TlInP2Se6 in P-1 was studied in r2SCAN+rVV10 shifted to the HSE06 gap, where its index of refraction at 22° to the b-axis for a wavelength of 589 nm equals 2.83, its refractive index n at 8° from [100] (λ = 589 nm) equals 3.19 and its n (λ = 589 nm, E at 29° to c) equals 3.33.
Within r2SCAN+rVV10, KLiNpBr6 in P-31c is found to have an energy above the hull (EAH) of 23 meV/atom, a cohesive energy of 3.57 eV per atom, a density of 4.20 g/cm3 and a formation energy with SOC of -1.744 eV per atom.
Within r²SCAN, K3Er2TmO6 in C2/m is found to have a per-atom electron population of the occupied O(2p) states of 5.0 and an occupied O 2p band center relative to the valence band maximum of -1.14 eV.
Within r²SCAN, MgNiIn in Pnma is found to have a Ni quadrupolar coupling constant C_Q (absolute value) of 7.98 MHz, a highest ν_NQR(Ni) of 4.19 MHz, a V_zz(In) of 19.4 ×10²¹ V/m², a η of the EFG at In of 0.76, an In quadrupolar coupling constant C_Q (absolute value) of 362 MHz and a highest ν_NQR(In) of 57.3 MHz.
triclinic InAsO4·H2O in P-1, No. 2 was studied in r2SCAN shifted to the HSE06 gap, where its n (λ = 589 nm, E at 6° to c) equals 1.74, its index of refraction at 33° to the b-axis for a wavelength of 589 nm equals 1.75 and its refractive index n at 52° from [100] (λ = 589 nm) equals 1.77.
tetragonal Bi8Ca4Pd3 in P-4m2, No. 115 was studied in r2SCAN+rVV10, where its Bader partial charge averaged over Ca sites equals 1.38 e, its Bader partial charge averaged over Pd sites equals -0.74 e and its Bader partial charge averaged over Bi sites equals -0.41 e.
Ba2IrAgC in P4/mmm was studied in r²SCAN, where its density of states at the Fermi level equals 0.49 per eV per atom.
Y3Co3Ni in Cmcm was studied in r²SCAN, where its V/N equals 18.5 Å^3/atom.